First-principles data

We ran DFT-PBEsol on W2Ru5Al (Amm2) (remark: without LO-TO splitting) and found that its highest zone-center phonon frequency is 353 cm⁻¹. When MoCo₂Pt (I4/mmm) is calculated with MACE-MPA-0 (machine-learned potential) (remark: without LO-TO splitting), the highest zone-center phonon frequency is 220 cm⁻¹. We ran PET-MAD-S 1.6 (machine-learned potential) on Rb₃NaAu₂As₂ (Pm) (remark: without LO-TO splitting) and found that its highest zone-center phonon frequency is 206 cm⁻¹. We ran PET-MAD-S 1.6 (machine-learned potential) on Ag₂Cu₃ (I4/mmm) (remark: without LO-TO splitting) and found that its highest zone-center phonon frequency is 215 cm⁻¹. When AgCuHgSiS₄ (I-4) is calculated with PET-OMAD-S+D3(BJ) (machine-learned potential) (remark: without LO-TO splitting), the highest zone-center phonon frequency is 515 cm⁻¹. We ran PET-OMat-S (machine-learned potential) on ZrPd4Au4 (I4/mmm) (remark: without LO-TO splitting) and found that its highest zone-center phonon frequency is 170 cm⁻¹. We ran DFT-PBEsol on In₄B₂Sb₃As₃ (P-4m2) (remark: without LO-TO splitting) and found that its highest zone-center phonon frequency is 482 cm⁻¹. We ran DFT-PBEsol on IrAgS₄ (P2/m) (remark: without LO-TO splitting) and found that its highest zone-center phonon frequency is 433 cm⁻¹. When Cs₂PdO₂ (Immm) is calculated with DFT-r2SCAN (remark: without LO-TO splitting), the highest zone-center phonon frequency is 481 cm⁻¹. When MnFe (Pm-3m) is calculated with DFT-r2SCAN (remark: doubtful; without LO-TO splitting), the highest zone-center phonon frequency is 261 cm⁻¹. When Ti₄AlC₂O (P-6m2) is calculated with DFT-PBEsol (remark: without LO-TO splitting), the highest zone-center phonon frequency is 690 cm⁻¹. We ran PET-OMat-S (machine-learned potential) on ThMn12-type LaFe₁₂ (remark: without LO-TO splitting) and found that its highest zone-center phonon frequency is 349 cm⁻¹.